Calculated properties

(0001) face of ruthenium with 25% of its hcp hollows filled by oxygen in a 2×2 superstructure, C atom (in C2H6N; bonded to 3 H and N; one of 2 alike) of reacted Sn(NMe2)4 (split into C6H18N3Sn (on Ru) and C2H6N (on Ru)), surface concentration Γ = 0.99 nm⁻² by RPBE ΔSCF on r2SCAN+rVV10 geometries (remark: not checked against measurements; other products may be lower) => Fermi-referenced carbon 1s binding energy plus the adsorbate-free surface's work function, minus the 1s binding energy of carbon bonded to 3 H and N in gaseous Sn(NMe2)4 -1.11 eV
α-cristobalite SiO2(101) with 4.9 Q³ silanols/nm², C atom (in C7H12NOZr; bonded to 3 H and N; one of 2 alike) of the adsorbed product of the step O-Zr(C5H5)(NMe2)2* + H2O → O-Zr(C5H5)(NMe2)(OH)* + HNMe2 (earlier: ZrCp(NMe2)3 binds at O-H and loses NMe2 as HNMe2), surface concentration Γ = 0.61 nm⁻² by HSE06 ΔSCF on r2SCAN+rVV10 geometries (remark: not checked against measurements; the product may have lower forms) => shift in C 1s binding energy from that of C bonded to 3 H and N in tris(dimethylamido)cyclopentadienylzirconium vapour 0.21 eV
Cl/Si(111) (1 ML, one Cl on each top Si), C atom (in C2H6Al; bonded to 3 H and Al; one of 2 alike) of reacted AlMe3 (split into C2H6AlCl (with Cl from the slab, with no bond to the surface) and CH3 (on Si)), surface concentration Γ = 0.87 nm⁻² by r2SCAN ΔSCF on r2SCAN+rVV10 geometries (remark: not checked against measurements; other products may be lower) => shift in C 1s binding energy from that of C bonded to 3 H and Al in gaseous trimethylaluminum (TMA) -0.77 eV, C 1s core-electron binding-energy shift excluding final-state relaxation, relative to C coordinated by 3 H and Al in gas-phase AlMe₃ 0.44 eV, final-state (screening) part of the C 1s shift (relative to C bonded to 3 H and Al in gaseous AlMe3) -1.21 eV
clean (110) surface of molybdenum, C atom (bonded to H and 2 N) of intact adsorbed 1,2,4-triazole, surface concentration Γ = 0.89 nm⁻² by PBEsol ΔSCF on r2SCAN+rVV10 geometries (remark: not checked against measurements) => core-level C 1s binding-energy shift (relative to C bonded to H and 2 N in gaseous triazole, 1.32 and 1.36 Å from its heavy neighbours, after adding the adsorbate-free surface's work function) -1.57 eV
fluorinated m-HfO2(-111) at a coverage of 18.3 F atoms nm⁻², C atom (bonded to 3 H and Si; one of 3 alike) of intact adsorbed SiMe3(NMe2), surface concentration Γ = 0.76 nm⁻² by r2SCAN ΔSCF on r2SCAN+rVV10 geometries (remark: not checked against measurements; the surface is metastable, as it has a lower form; a bond of the surface opens) => C 1s binding energy shift vs. C bound to 3 H and Si in gas-phase DMATMS 1.59 eV, C 1s XPS binding energy shift due to initial-state effects, relative to C attached to 3 H and Si in N-(trimethylsilyl)dimethylamine (TMSDMA) vapor 2.49 eV, ΔBE_FS(C 1s) (final-state term, vs C bonded to 3 H and Si in gas-phase Me3SiNMe2) -0.90 eV